1. uncovered (0001) face of ruthenium, band of the C-O stretch of CO bonded to W (mixed with the C-O stretch of CO bonded to Ru; the lower in wavenumber of 2 such; one mode per cell) at the reacting site after the step W(CO)5* → W(CO)4* + CO* (earlier: W(CO)6 dissociates at its bond to CO), 1.0 nm² cell: r2SCAN+rVV10 (remark: the product may have lower forms) average length of the bonds undergoing the stretching vibration 1.146 Å, Cartesian spring constant between the bonded atoms along the internuclear axis 102.0 eV/Å², assigned motion's contribution to the vibrational band 53 %
2. baddeleyite (ZrO2), C substituting for O next to Sc substituting for Zr, in its lowest form at each charge: DFT-r2SCAN (remark: not checked against measurements) relaxation volume in charge state +1 with the Fermi level at the valence band maximum 3.6 Å³, relaxation volume in charge state +1 with the Fermi level at the conduction band minimum 3.7 Å³
3. Ni_6 cluster on the clean GaN(10-10) surface, unreacted with the surface: r2SCAN+rVV10 (remark: this method missed its lab check; the flat form isn't level) energy difference between heaped or upright and flat-lying structures (former minus latter) 0.42 eV
4. O vacancy near the interface of orthorhombic Hf0.5Zr0.5O2(100) on amorphous Al2O3, 0.0 Å into the amorphous Al2O3 from interface 1: DFT-HSE06 (remark: one site in one model; the glass itself may hold the carrier; this method missed its lab check) defect charge transition energy (0/-1) above the valence band edge of orthorhombic Hf0.5Zr0.5O2 5.29 eV
5. baddeleyite-type HfO2, Al substituting for Hf next to La substituting for Hf, charge -1, spin 1/2, about C1 symmetry, nucleus: Al with 6 O at 1.85 to 2.22 Å, part of the defect, 1.87 Å from the atom with the most spin: PBEsol on HSE06 geometries (remark: this charge is never the stable one; the isotropic part lacks core polarization) isotropic hyperfine parameter a for ²⁷Al -10.7 MHz, axial part b of the aluminum-27 hyperfine interaction (A∥ = A_iso + 2b) 0.82 MHz
6. HfZrO4 (Pc), La on Zr's site, net spin 1 μB at charge 0 and 0 μB at charge -1: DFT-r2SCAN (remark: the same atoms are lower as another defect; from an extrapolated curve; such values missed their lab check) reorganisation energy λ for q = 0, starting at the q = -1 equilibrium geometry 0.71 eV, Huang–Rhys factor for lattice relaxation after the charge-state change -1 → 0, evaluated in charge state 0 20
7. pristine amorphous Al2O3, etch step ClF3(g) → ClF2 (on 1 Al and 1 O) + F (on 1 Al) (ClF3 breaking its Cl-F bond), 1.11 nm² cell: HSE06-D3(BJ)//r2SCAN+rVV10 (remark: one patch of a glass that a learned potential made) computed electronic band gap of the thin slab prior to the step, with surface states included 5.36 eV, energy of the highest occupied state of the initial slab, referenced to vacuum -8.05 eV, slab LUMO energy vs. vacuum before the reaction step -2.69 eV
8. a-GaZnO (Ga:Zn = 1:1), O atom (neighbours Ga at 1.83 Å (which has 4 O), Zn at 1.92 Å (3 O), Zn at 1.92 Å (4 O); 2.86 Å from the defect) at an O vacancy (charge 0; the missing O was bonded to 1 Ga and 2 Zn; nearest metals Ga at 1.5 Å, Zn at 1.6 Å, Zn at 1.7 Å, Zn at 3.5 Å and Zn at 3.6 Å): LAK on r2SCAN geometries (remark: such values missed their lab check; a learned potential made the glass) ¹⁷O QCC (C_Q) 5.18 MHz, electric field gradient asymmetry parameter 0.77
9. free sheet of graphene, one impact of a neutral 50 eV Ar atom, incident along the normal, on a line that passes 1.10 Å from C at the top and 1.11 Å from C at the top, slab at 0 K: r2SCAN+rVV10 on r2SCAN geometries (remark: not checked against measurements; a longer run might end differently; one trajectory, not a mean) energy of the relaxed post-impact slab and all outgoing species at rest, relative to the initial slab plus the isolated projectile 8.47 eV
10. zircon-type HfSiO4, B substituting for Si next to B substituting for Si, charge -1, spin 1/2, about C1 symmetry, nucleus: Si with 4 O at 1.62 to 1.63 Å, 3.21 Å from the atom with the most spin: DD-PBE0 on HSE06 geometries (remark: this charge is never the stable one) ∫(ρ↑ − ρ↓) dV over the atom's Voronoi cell 0.000 electrons
11. Si(100)-p(2×2), bare, with buckled dimers, reaction SiH2I2 → SiH2I* + I* (dissociative adsorption), 1.18 nm² cell: r2SCAN+rVV10 (remark: its k-points omit Γ, so the gap may be too wide) energy of the slab's highest occupied state with respect to vacuum prior to reaction -5.35 eV, energy of the slab's lowest unoccupied state relative to the vacuum level before reaction -4.90 eV
12. Ta atom dissolved interstitially in amorphous Mo2C, relaxed from the largest voids, mean over sites: DFT-r2SCAN (remark: not checked against measurements; a learned potential made the glass) solution energy referenced to bulk Ta 0.81 eV